Simulation summary

Calculations on substitutional Ge on the Zr site complexed with substitutional N on the O site in monoclinic ZrO$_2$ [P2$_1$/c, monoclinic] (charge +3, at a 3-fold site of O, C1 symmetry, atom: the defect's N, with 2 O, 1 Ge and 1 Zr as neighbours) with r2SCAN meta-GGA yield an on-site force constant along the stiffest axis (all other atoms fixed) of 35.2 eV/Å², a second-largest eigenvalue of the single-atom Hessian (all other atoms frozen) of 22.0 eV/Å² and a smallest eigenvalue of the on-site force-constant matrix with all other atoms held fixed of 17.2 eV/Å².
Calculations on substitutional F on the O site in HfZrO$_4$ [Pc, monoclinic] (polar orthorhombic phase, Hf and Zr in alternate (001) planes, charge +1, at a 3-fold site of O, C1 symmetry, atom: the defect's F, with 2 Hf, 1 Zr and 2 O as neighbours) with r2SCAN meta-GGA yield an on-site force constant along the stiffest axis (all other atoms fixed) of 13.4 eV/Å², a second-largest eigenvalue of the single-atom Hessian (all other atoms frozen) of 6.72 eV/Å² and a smallest eigenvalue of the on-site force-constant matrix with all other atoms held fixed of 3.70 eV/Å².
Calculations on substitutional N on the S site complexed with substitutional Nb on the Mo site in 2H-MoS$_2$ [P6$_3$/mmc, hexagonal] (2H polytype, at the measured lattice, charge 0, Cs symmetry, atom: the defect's N, with 2 Mo and 1 Nb as neighbours) with r2SCAN meta-GGA yield an on-site force constant along the stiffest axis (all other atoms fixed) of 17.2 eV/Å², a second-largest eigenvalue of the single-atom Hessian (all other atoms frozen) of 16.3 eV/Å² and a smallest eigenvalue of the on-site force-constant matrix with all other atoms held fixed of 14.6 eV/Å².
Calculations on substitutional C complexed with a F interstitial in diamond cubic Si (charge +1, C1 but nearly Cs symmetry, atom: the defect's F, with 2 Si as neighbours) with r2SCAN meta-GGA yield an on-site force constant along the stiffest axis (all other atoms fixed) of 19.2 eV/Å², a second-largest eigenvalue of the single-atom Hessian (all other atoms frozen) of 2.32 eV/Å² and a smallest eigenvalue of the on-site force-constant matrix with all other atoms held fixed of 1.43 eV/Å².
Calculations on an O self-interstitial complexed with an O self-interstitial in m-HfO$_2$ (charge +1, at a 3-fold site of O, C1 symmetry, atom: the defect's O with the shorter distance to its nearest O, with 1 O and 3 Hf as neighbours) with r2SCAN meta-GGA yield an on-site force constant along the stiffest axis (all other atoms fixed) of 25.6 eV/Å², a second-largest eigenvalue of the single-atom Hessian (all other atoms frozen) of 12.9 eV/Å² and a smallest eigenvalue of the on-site force-constant matrix with all other atoms held fixed of 5.35 eV/Å².
With r2SCAN meta-GGA, we obtain for B on Si's site next to interstitial F in α-quartz SiO2 [P3221] (charge -1, C1 symmetry, atom: the defect's F, with 1 Si as neighbours) an on-site force constant along the stiffest axis (all other atoms fixed) of 28.0 eV/Å², a second-largest eigenvalue of the single-atom Hessian (all other atoms frozen) of 5.92 eV/Å² and a smallest eigenvalue of the on-site force-constant matrix with all other atoms held fixed of 4.38 eV/Å².
Calculations on substitutional C on the Si site complexed with substitutional P on the Si site in beta-Si$_3$N$_4$ (charge +1, Cs symmetry, atom: the defect's C, with 3 N as neighbours) with r2SCAN meta-GGA yield an on-site force constant along the stiffest axis (all other atoms fixed) of 52.2 eV/Å², a second-largest eigenvalue of the single-atom Hessian (all other atoms frozen) of 46.1 eV/Å² and a smallest eigenvalue of the on-site force-constant matrix with all other atoms held fixed of 16.5 eV/Å².
With r2SCAN meta-GGA, we obtain for a C self-interstitial in 4H-SiC (4H polytype, charge +2, Cs symmetry, atom: the defect's C, with 1 C and 2 Si as neighbours) an on-site force constant along the stiffest axis (all other atoms fixed) of 70.6 eV/Å², a second-largest eigenvalue of the single-atom Hessian (all other atoms frozen) of 18.7 eV/Å² and a smallest eigenvalue of the on-site force-constant matrix with all other atoms held fixed of 7.94 eV/Å².
Calculations on substitutional As complexed with a H interstitial in diamond (C) (charge 0, C3v symmetry, atom: the defect's H, with 1 As and 3 C as neighbours) with r2SCAN meta-GGA yield an on-site force constant along the stiffest axis (all other atoms fixed) of 29.0 eV/Å², a second-largest eigenvalue of the single-atom Hessian (all other atoms frozen) of 12.6 eV/Å², a smallest eigenvalue of the on-site force-constant matrix with all other atoms held fixed of 12.4 eV/Å² and a decrease in harmonic zero-point energy on replacing hydrogen with deuterium of 117 meV.
With r2SCAN meta-GGA, we obtain for a N interstitial in bixbyite In$_2$O$_3$ (charge 0, C1 symmetry, atom: the defect's N, with 1 O and 3 In as neighbours) an on-site force constant along the stiffest axis (all other atoms fixed) of 37.1 eV/Å², a second-largest eigenvalue of the single-atom Hessian (all other atoms frozen) of 17.8 eV/Å² and a smallest eigenvalue of the on-site force-constant matrix with all other atoms held fixed of 5.85 eV/Å².
With r2SCAN meta-GGA, we obtain for substitutional C on the O site complexed with a H interstitial in monoclinic Ga$_2$O$_3$ (charge +3, at a 3-fold site of O, C1 but nearly Cs symmetry, atom: the defect's H, with 1 C as neighbours) an on-site force constant along the stiffest axis (all other atoms fixed) of 32.3 eV/Å², a second-largest eigenvalue of the single-atom Hessian (all other atoms frozen) of 6.37 eV/Å², a smallest eigenvalue of the on-site force-constant matrix with all other atoms held fixed of 5.83 eV/Å² and a decrease in harmonic zero-point energy on replacing hydrogen with deuterium of 97 meV.
Calculations on substitutional Al on the Ga site complexed with an O self-interstitial in InGaZnO$_4$ [P2/m, monoclinic] (Ga and Zn ordered in rows, charge 0, Cs symmetry, atom: the defect's O, with 1 O, 1 Al and 1 In as neighbours) with r2SCAN meta-GGA yield an on-site force constant along the stiffest axis (all other atoms fixed) of 30.6 eV/Å², a second-largest eigenvalue of the single-atom Hessian (all other atoms frozen) of 21.4 eV/Å² and a smallest eigenvalue of the on-site force-constant matrix with all other atoms held fixed of 3.03 eV/Å².
With r2SCAN meta-GGA, we obtain for substitutional Hf on the Al site complexed with substitutional N on the O site in α-Al$_2$O$_3$ (charge 0, C1 symmetry, atom: the defect's N, with 3 Al and 1 Hf as neighbours) (remark: the structure may be metastable in r2SCAN) an on-site force constant along the stiffest axis (all other atoms fixed) of 36.7 eV/Å², a second-largest eigenvalue of the single-atom Hessian (all other atoms frozen) of 27.1 eV/Å² and a smallest eigenvalue of the on-site force-constant matrix with all other atoms held fixed of 15.8 eV/Å².
Calculations on a vacancy of Ti next to interstitial H in anatase TiO2 [I41/amd] (charge -3, C1 symmetry, atom: the defect's H, with 1 O as neighbours) with r2SCAN meta-GGA yield an on-site force constant along the stiffest axis (all other atoms fixed) of 37.1 eV/Å², a second-largest eigenvalue of the single-atom Hessian (all other atoms frozen) of 3.31 eV/Å², a smallest eigenvalue of the on-site force-constant matrix with all other atoms held fixed of 1.37 eV/Å² and a decrease in harmonic zero-point energy on replacing hydrogen with deuterium of 83 meV.
With r2SCAN meta-GGA, we obtain for interstitial H next to interstitial H in hexagonal La2O3 [P-3m1] (charge +2, at a 4-fold site of O, C1 but nearly Cs symmetry, atom: one of the defect's two H, with 1 O and 3 La as neighbours) an on-site force constant along the stiffest axis (all other atoms fixed) of 33.8 eV/Å², a second-largest eigenvalue of the single-atom Hessian (all other atoms frozen) of 5.24 eV/Å², a smallest eigenvalue of the on-site force-constant matrix with all other atoms held fixed of 3.53 eV/Å² and a decrease in harmonic zero-point energy on replacing hydrogen with deuterium of 92 meV.
Calculations on a H interstitial in cubic GaP (charge -1, C3v symmetry, atom: the defect's H, with 1 Ga as neighbours) with r2SCAN meta-GGA yield an on-site force constant along the stiffest axis (all other atoms fixed) of 6.43 eV/Å², a second-largest eigenvalue of the single-atom Hessian (all other atoms frozen) of 2.43 eV/Å², a smallest eigenvalue of the on-site force-constant matrix with all other atoms held fixed of 2.42 eV/Å² and a decrease in harmonic zero-point energy on replacing hydrogen with deuterium of 53 meV.
With r2SCAN meta-GGA, we obtain for interstitial H in cubic Y2O3 [Ia-3] (charge +1, C1 symmetry, atom: the defect's H, with 1 O and 3 Y as neighbours) an on-site force constant along the stiffest axis (all other atoms fixed) of 37.3 eV/Å², a second-largest eigenvalue of the single-atom Hessian (all other atoms frozen) of 3.68 eV/Å², a smallest eigenvalue of the on-site force-constant matrix with all other atoms held fixed of 2.48 eV/Å² and a decrease in harmonic zero-point energy on replacing hydrogen with deuterium of 88 meV.
Calculations on interstitial C in zinc-blende SiGe [F-43m] (an ordered alloy, charge +1, C2v symmetry, atom: the defect's C, with 2 Si and 1 Ge as neighbours) with r2SCAN meta-GGA yield an on-site force constant along the stiffest axis (all other atoms fixed) of 28.4 eV/Å², a second-largest eigenvalue of the single-atom Hessian (all other atoms frozen) of 20.5 eV/Å² and a smallest eigenvalue of the on-site force-constant matrix with all other atoms held fixed of 3.50 eV/Å².
Calculations on substitutional P on the Si site complexed with a Hf vacancy defect in zircon-type HfSiO$_4$ (charge -1, C1 symmetry, atom: the defect's P, with 4 O as neighbours) with r2SCAN meta-GGA (remark: further local modes may be missing) yield an on-site force constant along the stiffest axis (all other atoms fixed) of 78.4 eV/Å², a second-largest eigenvalue of the single-atom Hessian (all other atoms frozen) of 59.8 eV/Å² and a smallest eigenvalue of the on-site force-constant matrix with all other atoms held fixed of 50.7 eV/Å².
With r2SCAN meta-GGA, we obtain for O on Ge's site in diamond-cubic Ge [Fd-3m] (at the measured lattice, charge 0, C2v symmetry, atom: the defect's O, with 2 Ge as neighbours) (remark: a nearby empty level may soften the modes too much) an on-site force constant along the stiffest axis (all other atoms fixed) of 21.1 eV/Å², a second-largest eigenvalue of the single-atom Hessian (all other atoms frozen) of 3.38 eV/Å² and a smallest eigenvalue of the on-site force-constant matrix with all other atoms held fixed of 0.82 eV/Å².
Calculations on substitutional Ga on the Al site complexed with a H interstitial in wurtzite AlN [P6$_3$mc, hexagonal] (charge +1, Cs symmetry, atom: the defect's H, with 1 N as neighbours) with r2SCAN meta-GGA (remark: the structure may be metastable in r2SCAN) yield an on-site force constant along the stiffest axis (all other atoms fixed) of 44.9 eV/Å², a second-largest eigenvalue of the single-atom Hessian (all other atoms frozen) of 1.19 eV/Å², a smallest eigenvalue of the on-site force-constant matrix with all other atoms held fixed of 0.98 eV/Å² and a decrease in harmonic zero-point energy on replacing hydrogen with deuterium of 79 meV.
Calculations on Si on B's site next to interstitial H in h-BN [P63/mmc] (at the measured lattice, charge 0, C3v symmetry, atom: the defect's H, with 1 Si as neighbours) with r2SCAN meta-GGA yield an on-site force constant along the stiffest axis (all other atoms fixed) of 23.2 eV/Å², a second-largest eigenvalue of the single-atom Hessian (all other atoms frozen) of 2.31 eV/Å², a smallest eigenvalue of the on-site force-constant matrix with all other atoms held fixed of 2.29 eV/Å² and a decrease in harmonic zero-point energy on replacing hydrogen with deuterium of 72 meV.
With r2SCAN meta-GGA, we obtain for a S vacancy defect complexed with a H interstitial in 2H-WS$_2$ [P6$_3$/mmc, hexagonal] (2H polytype, at the measured lattice, charge +1, C3v symmetry, atom: the defect's H, with 3 W as neighbours) an on-site force constant along the stiffest axis (all other atoms fixed) of 4.53 eV/Å², a second-largest eigenvalue of the single-atom Hessian (all other atoms frozen) of 2.57 eV/Å², a smallest eigenvalue of the on-site force-constant matrix with all other atoms held fixed of 2.49 eV/Å² and a decrease in harmonic zero-point energy on replacing hydrogen with deuterium of 50 meV.
With r2SCAN meta-GGA, we obtain for a N self-interstitial in wurtzite GaN [P6$_3$mc, hexagonal] (charge +1, Cs symmetry, atom: the defect's N, with 1 N and 2 Ga as neighbours) an on-site force constant along the stiffest axis (all other atoms fixed) of 61.4 eV/Å², a second-largest eigenvalue of the single-atom Hessian (all other atoms frozen) of 18.8 eV/Å² and a smallest eigenvalue of the on-site force-constant matrix with all other atoms held fixed of 3.81 eV/Å².
With r2SCAN meta-GGA, we obtain for O on N's site next to a vacancy of Si in Si2N2O [Cmc21] (charge -3, C1 symmetry, atom: the defect's O, with 2 Si as neighbours) an on-site force constant along the stiffest axis (all other atoms fixed) of 65.1 eV/Å², a second-largest eigenvalue of the single-atom Hessian (all other atoms frozen) of 8.02 eV/Å² and a smallest eigenvalue of the on-site force-constant matrix with all other atoms held fixed of 4.99 eV/Å².
Calculations on substitutional O on the As site complexed with a H interstitial in zinc-blende AlAs (charge 0, Cs symmetry, atom: the defect's O, with 3 Al and 1 H as neighbours) with r2SCAN meta-GGA (remark: further local modes may be missing) yield an on-site force constant along the stiffest axis (all other atoms fixed) of 14.2 eV/Å², a second-largest eigenvalue of the single-atom Hessian (all other atoms frozen) of 10.6 eV/Å² and a smallest eigenvalue of the on-site force-constant matrix with all other atoms held fixed of 5.59 eV/Å².